Q: What does DFT-r2SCAN give for Mg substituting for Mn (MgMn) in MoMnInC (space group P-3m1) (1/8 substitution)?
A: The a-axis length is 3.082 Å, the lattice constant c is 13.55 Å, the avg. dopant–NN distance (3 neighbors) is 2.219 Å and the per-atom volume change ΔV/V_0 is 1.423 %.

Task: estimate the DFT-PBEsol result for Fe5B2Si (space group Fmmm).
Answer: a-axis length 7.692 Å, lattice parameter b 7.694 Å and lattice constant c 10.10 Å

Q: What does DFT-r2SCAN give for La2GaAlSi4 (space group Amm2) (remark: doubtful: the k-mesh, or the interpolation on it, may be too coarse)?
A: The a-axis length is 4.484 Å, the lattice parameter b is 6.524 Å and the lattice constant c is 11.18 Å.

Q: What does DFT-r2SCAN give for Ti substituting for Zr (TiZr) (site 3 of 3) in Zr5C3N2 (space group C2/m) (1/15 substitution)?
A: The a-axis length is 5.683 Å, the lattice parameter b is 3.283 Å, the lattice constant c is 13.56 Å, the avg. dopant–NN distance (6 neighbors) is 2.266 Å and the per-atom volume change ΔV/V_0 is -1.302 %.

Q: What does DFT-r2SCAN give for Bi substituting for Sb (BiSb) in Au7AgIn2Sb2 (space group C2/m) (1/4 substitution)?
A: The a-axis length is 5.710 Å, the lattice parameter b is 5.712 Å, the lattice constant c is 16.80 Å, the avg. dopant–NN distance (5 neighbors) is 2.855 Å and the per-atom volume change ΔV/V_0 is 0.961 %.

Task: estimate the DFT-r2SCAN result for Co substituting for Cu (CoCu) in YNi3Cu2 (space group P6/mmm) (1/12 substitution).
Answer: a-axis length 4.909 Å, lattice constant c 3.919 Å, avg. dopant–NN distance (6 neighbors) 2.396 Å and per-atom volume change ΔV/V_0 -0.069 %

Q: What does DFT-r2SCAN give for As substituting for Li (AsLi) (site 1 of 3) in Li7TaO6 (space group R3) (1/14 substitution)?
A: The a-axis length is 5.815 Å, the lattice constant c is 14.47 Å, the avg. dopant–NN distance (3 neighbors) is 2.051 Å and the per-atom volume change ΔV/V_0 is 10.59 %.

Task: estimate the DFT-r2SCAN result for Ni substituting for Pt (NiPt) in Ca2PtAu (space group Amm2) (1/6 substitution).
Answer: a-axis length 4.428 Å, lattice parameter b 4.003 Å, lattice constant c 10.78 Å, avg. dopant–NN distance (9 neighbors) 2.981 Å and per-atom volume change ΔV/V_0 -0.082 %

Task: estimate the DFT-r2SCAN result for Ti substituting for Hf (6-fold site) in Hf2Ir (space group Fd-3m) (1 in 16).
Answer: a-axis length 12.29 Å, avg. dopant–NN distance (6 neighbors) 2.687 Å and per-atom volume change ΔV/V_0 -1.505 %

Task: estimate the DFT-r2SCAN result for Sn substituting for In (SnIn) (next to 3 Co and 3 Cu) in CoCuIn3 (space group P3m1) (1/18 substitution).
Answer: a-axis length 4.424 Å, lattice constant c 5.336 Å, avg. dopant–NN distance (6 neighbors) 2.636 Å and per-atom volume change ΔV/V_0 0.070 %

Q: What does DFT-r2SCAN give for BaCuSi2O6 (space group I4/mmm)?
A: The a-axis length is 7.116 Å and the lattice constant c is 10.97 Å.

Q: What does DFT-r2SCAN give for NbW8 (space group I4/mmm)?
A: The a-axis length is 9.557 Å, the lattice constant c is 3.183 Å, the crystallographic density D_x is 17.86 g/cc, the average nearest-neighbour interatomic distance is 2.739 Å and the average bond length from W to its 8 closest atoms is 2.756 Å.

Q: What does DFT-PBEsol give for Ca2Ru2O7 (space group Imma) (remark: doubtful)?
A: The a-axis length is 7.110 Å, the lattice parameter b is 10.03 Å and the lattice constant c is 7.346 Å.

Q: What does DFT-r2SCAN give for InGaAl2O6 (space group R-3)?
A: The a-axis length is 5.081 Å and the lattice constant c is 14.09 Å.

Task: estimate the DFT-r2SCAN result for Cd3HgZn4S8 (space group Pm).
Answer: a-axis length 6.916 Å, lattice parameter b 3.967 Å and lattice constant c 13.28 Å

Task: estimate the DFT-r2SCAN result for CaMg6VO8 (space group P4/mmm).
Answer: a-axis length 4.331 Å and lattice constant c 8.577 Å

Task: estimate the DFT-r2SCAN result for Li substituting for Na (LiNa) in NaBe4As3 (space group P4/mmm) (1/8 substitution).
Answer: a-axis length 3.720 Å, lattice constant c 9.418 Å, avg. dopant–NN distance (8 neighbors) 3.279 Å and per-atom volume change ΔV/V_0 -0.396 %

Task: estimate the DFT-r2SCAN result for Ti2SiAs3 (space group P-4m2).
Answer: a-axis length 3.520 Å and lattice constant c 7.815 Å

Task: estimate the DFT-r2SCAN result for In4Ga3AlP8 (space group Pm).
Answer: a-axis length 6.944 Å, lattice parameter b 4.003 Å and lattice constant c 13.21 Å

Task: estimate the DFT-r2SCAN result for Ba2FeNbO6 (space group Fm-3m) (remark: not the ground state).
Answer: a-axis length 8.116 Å

Q: What does DFT-HSE06 give for Zn substituting for Li (ZnLi) (4-fold site) in ordered K0.4Li0.6I (space group C2/m) (1/9 substitution)?
A: The a-axis length is 15.74 Å, the lattice parameter b is 4.611 Å, the lattice constant c is 11.26 Å, the avg. dopant–NN distance (4 neighbors) is 2.947 Å and the per-atom volume change ΔV/V_0 is 1.767 %.

Q: What does DFT-r2SCAN give for Si substituting for Al in ScAl2N3 (space group I-4m2) (1 in 10)?
A: The a-axis length is 3.186 Å, the lattice constant c is 13.68 Å, the avg. dopant–NN distance (4 neighbors) is 1.785 Å and the per-atom volume change ΔV/V_0 is -0.998 %.

Q: What does DFT-r2SCAN give for Ti5Co3Al2 (space group P4/mmm)?
A: The a-axis length is 2.975 Å, the lattice constant c is 16.36 Å, the crystallographic density D_x is 5.389 g/cc, the average nearest-neighbour interatomic distance is 2.645 Å and the shortest nearest-neighbor distance is 2.572 Å.

Q: What does DFT-r2SCAN give for Ta4Co3 (space group P6/mmm)?
A: The a-axis length is 4.865 Å and the lattice constant c is 4.910 Å.